Compound  Space group  Case  Method  Result
Ag₂ZrCl₆  R3̄  -  LDA  effective mass of electrons 1.38 m0
ZrIrCo₄  F4̄3m  +0.5% uniaxial strain along [001]  r²SCAN  density of states N(E) averaged over approximately EF ± 0.2 eV 0.825 states/eV per atom; spin polarization P close to the Fermi level -44.20 %; maximum local spin moment 1.868 μ_B; atomic orbital magnetic moment (most magnetic element) 0.067 μ_B; ΔE vs. the undeformed cell 0.234 meV atom⁻¹; uniaxial stress (+ tensile, − compressive) 1.043 GPa
NbNi₈  I4/mmm  -0.75% biaxial strain in the (100) plane  PBEsol  lattice parameter c 3.516 Å; crystal density 9.505 g cm⁻³; mean NN distance 2.443 Å; minimum first-shell distance around Nb 2.501 Å; longest Nb–neighbour distance in the first coordination sphere 2.534 Å; out-of-plane strain normal to (100) 0.630 %
Mg₄La₄N₄SO₃  Cm  -  PBEsol  cell volume per atom 17.2 Å^3/atom